First-principles data

[optB88-vdW//PBE0-D3(BJ)] gas-phase reaction Al(CH3CH2CH2CH2)(CH3)2 → Al(C2H5)(CH3)2 + C2H4 (remark: the same calculation in ωB97M-V missed its lab check on main-group barriers): activation enthalpy at 298 K (one step) = 139.4 kJ/mol
[r²SCAN+rVV10] (2×1) Ge(100) with one hydrogen atom chemisorbed on each atom of the surface dimers, etch step (*Ge)2(*GeH)GeF + H2O(g) → (*Ge)2GeF(OH) + *GeH2 (H2O breaking the Ge-Ge dimer bond), periodic slab with a lateral area of 1.28 nm² (remark: not checked against measurements): adsorption energy before reaction (negative if bound) = -0.39 eV, reaction energy (from the separated reactants to the product) = -0.30 eV